Calculated properties

formula & space group & system & method & result \\
\hline
Be3Ti4N6 (beryllium titanium nitride) & No. 160 & - & PBEsol with the coupling to phonons & Sommerfeld coefficient γ 10.57 mJ/(mol K²) \\
LuLi3At6 & No. 12 & wavelength: 193 & HSE06 with independent particles & absorption coefficient at 193 nm on HSE06's bands 104.44 per μm; electronic permittivity by independent particles on HSE06's bands 4.80; Abbe number on HSE06's bands 16.1 \\
VO5S & No. 75 & temperature: 300 & r²SCAN+U+rVV10 & share of the heat-carrying phonons' scattering that is by four-phonon collisions at 300 K by the Boltzmann equation in r2SCAN+U 8.0 %; free path beyond which half of the heat is carried at 300 K by the Boltzmann equation in r2SCAN+U 41.1 nm \\
Sc4Ru3Al & Im-3m & - & r²SCAN & shear modulus 61 GPa; Young's modulus 158 GPa \\